compound & symmetry & case & functional & remark & result \\
\hline
the transition state of the gas-phase ligand exchange MoO2F2 + Zn(C2H5)2 → MoO2(C2H5)F + Zn(C2H5)F & - & singlet path & ωB97X-D3(BJ) & - & d(Mo–F) of the breaking bond 1.85 Å; Mayer bond index of the breaking Mo···F bond 0.82; d(Zn–C) of the breaking bond 1.99 Å; Mayer bond index of the breaking Zn···C bond 0.87; length of the forming Mo–C bond 3.05 Å; forming-bond Mo-C Mayer BO 0.17 \\
a Si dangling bond (backed by one Ge, one O and one Si) with added OH near the interface of HfO2/SiO2 on Si0.75Ge0.25(001) strained to Si & - & 0.6 Å into the Si0.75Ge0.25 from interface 1, the upper (001) face of Si0.75Ge0.25 against SiO2 & HSE06 & one site in one model & net spin moment, q = 0 0.00 μB \\
amorphous In-Zn oxide (In:Zn = 1:3) & - & Zn atom (bonded to 4 O; to 5 O without the defect; 2.66 Å from the defect) at an O vacancy holding one H (charge -1; as H on metal; the missing O was bonded to 3 In and 1 Zn; nearest metals In at 1.7 Å, Zn at 2.0 Å, Zn at 2.2 Å, Zn at 2.7 Å and Zn at 3.0 Å) & HSE06 on r2SCAN geometries & such values missed their lab check; a learned potential made the glass; it may ionize in a larger cell; metals trap two of the electrons, and in HSE06 such forms are almost never as stable as charge +1 & ⁶⁷Zn quadrupolar coupling constant C_Q 14.8 MHz \\
D022 Al3Ti(112) / 2.4 O atoms per nm² / D022 Al3Ti(112) junction & - & listed from the bottom up, close-packed rows parallel, the two leads aligned & LAK + Landauer transport & the same calculation in r2SCAN missed its lab check on sharp joins of pure metals; an idealized interface & areal resistance 1.08 fΩ m²; mean electron reflection probability 35.8 %; Landauer G/A 0.3319 ×10¹⁵ S/m² \\
neutral Fe atom interacting with a neutral Co atom in vacuum & - & lowest electronic state found, relative to the separate atoms & scalar-relativistic LDA & not checked against measurements & two-body interaction energy at 0.6 Å separation 569.8 eV; two-body interaction energy at 0.7 Å separation 308.9 eV; two-body interaction energy at 0.8 Å separation 175.1 eV; two-body interaction energy at 0.9 Å separation 99.53 eV; two-body interaction energy at 1 Å separation 55.15 eV; two-body interaction energy at 1.1 Å separation 29.59 eV \\
neutral F atom interacting with a neutral Pb atom in vacuum & - & lowest electronic state found, relative to the separate atoms & scalar-relativistic CCSD(T) & not checked against measurements; lacks spin-orbit coupling, which matters here & two-body interaction energy at 0.9 Å separation 143.8 eV; two-body interaction energy at 1 Å separation 90.30 eV; two-body interaction energy at 1.1 Å separation 55.91 eV; two-body interaction energy at 1.2 Å separation 32.76 eV; two-body interaction energy at 1.3 Å separation 18.01 eV; two-body interaction energy at 1.4 Å separation 8.733 eV \\
gaseous Si2H5 & - & name: disilanyl radical & ωB97X-D3(BJ) & - & center-to-ligand Si-H separation 1.486 Å; interatomic distance d(Si-Si) 2.317 Å; H-Si-H angle (at the central atom) 110 degrees; H-Si-Si angle (at the central atom) 114 degrees \\
OH-terminated α-quartz SiO2(0001) with 9.7 OH nm⁻² as geminal silanols & - & O atom (bonded to O and Si of the surface) of reacted atomic O (turned into HO2 (with OH from the slab, on Si)), coverage 0.70 per nm² & r2SCAN+rVV10 & other products may be lower & O–O_surf bond length 1.46 Å; adsorbate–substrate bond distance d(O–Si) 1.65 Å; z coordinate relative to the highest non-hydrogen atom of the slab without adsorbate 0.4 Å \\
diamond cubic Si & Fd-3m & As on Si's site next to Zn on Si's site, charge +1, spin 1, about C3v symmetry, nucleus: Zn with 3 Si at 2.43 to 2.44 Å and 1 As at 2.44 Å, part of the defect and with the most spin & HSE06 & the ground state is unsure; probably depends on the cell's size; the isotropic part lacks core polarization & ⁶⁷Zn principal hyperfine coupling constant (smallest in magnitude) -16.8 MHz; principal component of A(⁶⁷Zn) with the second-largest absolute value -16.8 MHz; principal component of A(⁶⁷Zn) with the largest absolute value -32.3 MHz \\
amorphous Ni55W45 with one added Ir atom & - & relaxed from the largest voids, mean over sites & r²SCAN & a learned potential made the glass & Bader effective charge of Ir at its stable site, positive for electron loss -0.94 e; Bader volume of Ir at its equilibrium site 17.6 Å3; magnetic moment of Ir at rest 0.0 μB; shortest Ir–X distance (X = any atom), relaxed geometry 2.49 Å \\
Bi-substituted polar orthorhombic ZrO2 with Bi on 6.25% of cation sites and 1.56% of the O sites vacant to compensate it & - & stress-free, one quasi-random Zr30Bi2O63 cell, single domain, axis 1 the long one and 3 along the polarization as counted from fluorite & PBEsol & not checked against measurements & elastic modulus C11 331 GPa; elastic modulus C22 342 GPa; elastic modulus C33 341 GPa; elastic modulus C23 119 GPa; elastic modulus C13 105 GPa; elastic modulus C12 132 GPa \\
solid Ru(C12H27P)2(C3H5O3)2(CO)2 (C12H27P has SMILES CCCCP(CCCC)CCCC, C3H5O3 has SMILES COCC(=O)[O-]) & - & molecular crystal, space group C2/c, 2 formula units per primitive cell & rev-vdW-DF2 & - & ρ_calc 1.268 g cm⁻³; length of the crystallographic unique axis 31.410 Å \\
NH2 on fluorinated monoclinic ZrO2(-111) with 18.0 F/nm² & - & coverage 0.75 per nm², intact & r2SCAN+rVV10 & not checked against measurements; the surface is metastable, as it has a lower form & adsorbate binding energy E_b (more negative = stronger binding) -1.11 eV \\
the aqueous cleavage of the Si-O bond of Si(OSiH3)2(NH2)-OSiH3 (a cluster model of silicon oxynitride) by HF2⁻ & - & 3 further explicit waters, etchant at 1 mol/L, associative path & PBE0-D3(BJ)/SMD//B3LYP-D4 & this method missed its lab check; in ωB97M-V/SMD it lies below a neighboring minimum, so is no barrier from that side & free energy of the Si–F bond-forming transition state TS1 relative to the isolated reactants at 25 °C 48.0 kJ/mol \\
amorphous In-Ga-Zn oxide (In:Ga:Zn = 1:4:1) & - & O atom (bonded to 3 Ga; 2.25 Å from the defect) at interstitial H (charge +1; as a hydroxyl; nearest metals Ga at 2.3 Å, Zn at 2.5 Å, Ga at 2.5 Å, Ga at 2.5 Å and Zn at 2.8 Å) & r²SCAN & such values missed their lab check; a learned potential made the glass & ¹⁷O QCC (C_Q) 3.91 MHz; asymmetry η_Q of the quadrupole coupling tensor 0.81 \\
gas-phase dissociative ionization e⁻ + Zr(NH2)2(NMe2) → Zr(NH2)(NMe2) + NH2⁺ + 2 e⁻ & - & - & CCSD(T)//ωB97X-D3(BJ) & not checked against measurements; a ground state's spin is unsure & reaction threshold energy from thermochemistry at 0 K 15.64 eV \\
carbon-depositing step CCC* → C2* + C* on the (111) face of molybdenum & - & - & r2SCAN+rVV10//rev-vdW-DF2 & the same calculation in rev-vdW-DF2 missed its lab check & barrier height from the adsorbed reactant to the transition state 0.76 eV \\
reaction of H3O⁺(aq) with the SiO2 model cluster Si(OH)3-OSiH3 that hydrolyzes the Si–O bond & - & 2 further explicit waters, etchant at 1 mol/L, associative path & DLPNO-CCSD(T)/CBS//B3LYP-D4 plus ωB97M-V/SMD solvation & this method missed its lab check; the change with temperature is unreliable; probably too high, as the hydronium must stay beside the bond & log10(k_Eyring/s⁻¹) per bond at 80 °C with 1 mol/L etchant -1.3; log10(k_Eyring/s⁻¹) per bond at 160 °C with 1 mol/L etchant -0.3 \\
zincblende Si0.5Ge0.5 & - & Cu in an interstitial position, an ordered alloy, charge 0, spin 1/2, about Td symmetry, nucleus: Ge with 4 Si at 2.40 to 2.43 Å and 1 Cu at 2.80 Å, 2.8 Å from the atom with the most spin, mean of 6 alike & PBEsol on HSE06 geometries & probably depends on the cell's size; the isotropic part lacks core polarization & isotropic ⁷³Ge hyperfine constant -11.3 MHz; ⁷³Ge dipolar hyperfine constant T (A∥ = a_iso + 2T) 0.00 MHz \\
the gas-phase reaction SiClF3 → SiF3 + Cl & - & - & ωB97M-V//PBE0-D3(BJ) in PySCF & - & Δ_rH(298 K) 498.0 kJ/mol \\
Rh4 cluster on Cu(100) & - & unreacted with the surface & PBEsol & the same calculation in r2SCAN+rVV10 missed its lab check; a larger cell may hold a lower, longer shape & energy of the heaped or upright form less the flat-lying form 2.08 eV \\
gaseous AsS & - & name: arsenic monosulfide & ωB97X-D3(BJ) & - & Hirshfeld atomic charge of As 0.16 e; Hirshfeld atomic charge of S -0.16 e; Hirshfeld spin population on the As atom 0.71; Hirshfeld spin population on the S atom 0.29 \\
substitutional F at the O site in amorphous InGaZnO4 quenched at 270 K/ps & - & at an O site originally bonded to Zn at 1.89 Å, Zn at 1.95 Å, Zn at 2.10 Å, In at 2.17 Å, Fermi level at the conduction band minimum, against ½F2 and ½O2 & r²SCAN & a learned potential made the glass; not checked against measurements; one site in one model; includes a lasting rearrangement of the glass & E^f (q = -1) -0.06 eV \\
gas-phase dissociation PhNO2⁺ → C6H4NO2 (SMILES O=[N+]([O-])c1[c]cccc1) + H⁺ & - & parent molecule: nitrobenzene & ωB97M-V//ωB97X-D3(BJ) & not checked against measurements & dissociation energy at 0 K 8.64 eV \\
B31 NiSi & - & substitutional Pt impurity at the Ni site & PBEsol & not checked against measurements & minimum principal component of the elastic dipole tensor (positive = expansive) 7.5 eV; intermediate eigenvalue of the elastic dipole tensor (positive for lattice expansion) 7.9 eV; largest principal value of the elastic dipole tensor (positive for lattice expansion) 8.5 eV \\
gas-phase reaction Al(iPr-amd)3 + H2O → Al(OH)(iPr-amd)2 + HiPr-amd & - & iPr-amd: N,N'-diisopropylacetamidinato & transition-state theory on ωB97M-V//PBE0-D3(BJ) & not checked against measurements; the barrier from the reactants' complex may be much higher & log10 of the pseudo-first-order rate constant in s⁻¹ at 100 Pa of co-reactant and 200 °C -3.8; log10 of the pseudo-first-order rate constant in s⁻¹ at 100 Pa of co-reactant and 300 °C -2.8; log10 of the pseudo-first-order rate constant in s⁻¹ at 100 Pa of co-reactant and 400 °C -2.1 \\
gas-phase reaction Rh(hfac)(chd) → Rh(hfac) + chd & - & chd: 1,3-cyclohexadiene, hfac: hexafluoroacetylacetonato & a collision-limit estimate on ωB97M(2)//PBE0-D3(BJ) & not checked against measurements; a ground state's spin is unsure & log10 of an upper bound on the high-pressure rate constant in s⁻¹ at 200 °C -18.5; log10 of an upper bound on the high-pressure rate constant in s⁻¹ at 300 °C -11.6; log10 of an upper bound on the high-pressure rate constant in s⁻¹ at 400 °C -6.8 \\
tetragonal (P42/nmc) ZrO2 with Ge on 6.25% of the cation sites & - & clamped to the polar phase's (111) plane at -2% biaxial strain, in its own lowest orientation, one quasi-random Zr30Ge2O64 cell & PBEsol & not checked against measurements & shortest pseudocubic lattice parameter 5.046 Å; middle pseudocubic lattice parameter 5.052 Å; longest pseudocubic axis 5.221 Å \\
gaseous InMe(OH2) & - & name: aqua(methyl)indium & ωB97X-D3(BJ) & - & distance between the indium and carbon atoms 2.247 Å; distance between the indium and oxygen atoms 2.696 Å; C–In–O interatomic angle 76 ° \\
a-Ta2O5 (4.7 OH/nm²) & - & reaction O-[C3H9Si]* + Ru(EtCp)2 → O-Ru(EtCp)* + [C3H9Si]EtCp (Ru(EtCp)2 = bis(ethylcyclopentadienyl)ruthenium) at a full inhibitor layer of (dimethylamino)trimethylsilane (bound by SiMe3(NMe2) + H* → SiC3H9* + C2H7N; 3.9 per nm²), less one molecule per cell,, 1.27 nm² cell, gas at 10 Pa & transition-state theory on HSE06-D3(BJ)//r2SCAN+rVV10 & not checked against measurements; a higher saddle may lie on the way; crowded by its periodic images; from a constrained structure, not a true saddle; one patch of a glass that a learned potential made; the slab has a lower form; with estimated vibrations & log10 of the site-normalized net reaction rate in s⁻¹ at 150 °C, with competing channels neglected -32.9; log10 of the site-normalized net reaction rate in s⁻¹ at 250 °C, with competing channels neglected -26.4; log10 of the site-normalized net reaction rate in s⁻¹ at 350 °C, with competing channels neglected -22.4 \\
Janus MoSSe homobilayer with atomic sequence S-Mo-Se-Se-Mo-S and stacking sequence AbA BcB from bottom to top & - & sites lettered from the bottom, anions in capitals & HSE06 on r2SCAN+rVV10 geometries & not checked against measurements & calculated bandgap energy 1.87 eV \\
adsorbate-free Ge(001)-(2×1) & - & reaction PH3(g) → PH2* + H* (dissociative adsorption; PH2 goes to the Ge atom and H to the Sn atom) at neighbouring atoms of two dimers in one row (bare Ge and bare Sn), 2.56 nm² cell & HSE06-D3(BJ)//r2SCAN+rVV10 & r2SCAN+rVV10 missed its lab check on barriers & activation energy from the adsorbed state 0.95 eV; transition state energy with respect to the isolated reactants -0.17 eV; barrier for the reverse reaction 0.81 eV \\